First-principles data

Nd2TiVO6 (C2/c) was studied in r2SCAN (remark: 4f levels left out), where its theoretical Eg equals 0.61 eV.